{"formula": "reduced-density amorphous InGaZnO4 (ρ = 5.53 g cm⁻³)", "case": "O atom (bonded to 2 In and 2 Zn at 1.93 to 2.43 Å), melt-quench model no. 1, without defects", "xc": "HSE06 on r²SCAN geometries", "remark": "such values missed their lab check; a learned potential made the glass", "¹⁷O quadrupolar coupling constant C_Q [MHz]": 1.96}